[binary-encounter-Bethe (BEB) theory on G0W0 levels//ωB97X-D3(BJ)] gaseous AlMe(OSiMe3), name: methyl(trimethylsiloxo)aluminium (remark: this method missed its lab check): peak total electron-impact ionization cross section = 21.3 Å²